Simulation summary

[PBEsol] WMoO6 (P21), +3.38% shear strain between [100] and [010]: mean distance to the nearest neighbour = 1.786 Å, shortest distance from O to its first shell of neighbours = 1.733 Å
[LDA] AuAg₃ (Cmmm, #65), strained +1.2% in shear between [010] and [100]: mean distance to the nearest neighbour = 2.829 Å, shortest distance from Au to its first shell of neighbours = 2.829 Å, longest distance from Au to its first shell of neighbours = 2.853 Å
[r²SCAN] CdTe, +1% strain along the [001] axis, no transverse cell relaxation: mean distance to the nearest neighbour = 2.849 Å, shortest distance from Cd to its first shell of neighbours = 2.849 Å, longest distance from Cd to its first shell of neighbours = 2.849 Å
[PBE] RuPt₄ (I4/mmm, #139), under biaxial strain of +1.5% in the (001) plane, other dimensions fixed: mean distance to the nearest neighbour = 2.762 Å, shortest distance from Pt to its first shell of neighbours = 2.731 Å, longest distance from Pt to its first shell of neighbours = 2.867 Å
[PBE] BiCl₃, freestanding sheet, in-plane uniaxial ε = -0.8%, ⊥ shortest lattice translation: mean distance to the nearest neighbour = 2.750 Å, height between the outermost atoms = 3.140 Å, shortest distance from Cl to its first shell of neighbours = 2.749 Å, longest distance from Cl to its first shell of neighbours = 2.752 Å, transverse strain in the plane = 0.479 %
[PBE] SrEu₃O₄ (Pm3̄m, #221), at the lattice parameters of BaEu₃O₄: mean distance to the nearest neighbour = 2.606 Å, mean distance from the Sr site to its 6 nearest neighbours = 2.606 Å
[PBE] Hg₂Zn₂S₃Te (P3m1, #156), strained +6.75% in shear between [11̄00] and [0001]: mean distance to the nearest neighbour = 2.497 Å, shortest distance from Zn to its first shell of neighbours = 2.368 Å, longest distance from Zn to its first shell of neighbours = 2.686 Å
[PBEsol] BaZrO₃ (Cmmm, #65), at the lattice parameters of PbZrO₃: mean distance to the nearest neighbour = 2.248 Å, mean distance from the Ba site to its 5 nearest neighbours = 2.935 Å